Calculated properties

Within PBE+U, Li2MnO2 (P-3m1) (+1% uniaxial strain along [0001]) is found to have a net magnetic moment μ of 1.00 μB/atom.